| Formula | Symmetry | System | Functional | Calculated Eg [eV] |
|---|---|---|---|---|
| Mo3WTe8 | Imm2 | - | GW (G0W0 from r²SCAN) | 1.14 |
| Zn2CdSe3 | P3m1 | at a pressure of 1.5 GPa | HSE06 | 1.86 |
| CaAl2Si2-type BaMg2As2 | P-3m1 | - | WC | 1.00 |
| GaHg2Ag | R3m | - | SOGGA | 0.00 |